Calculated properties

Mn3HgS4 (space group Pmm2); PBEsol+SOC (remark: not the ground state); largest spin moment on one atom: 4.355 μB; largest orbital moment on one atom, in size: 0.002 μB
NiTa2Cl12 (space group P-1), -2.4% uniaxial strain along [100]; HSE06; largest spin moment on one atom: 1.697 μB
MnMgTeO6 (space group P312); HSE06 (remark: not the ground state); largest spin moment on one atom: 2.907 μB
OsBaF6 (space group R-3m), external pressure of 10 GPa; PBEsol (remark: doubtful: the result may have an error that comes from the set-up or the analysis); largest spin moment on one atom: 1.123 μB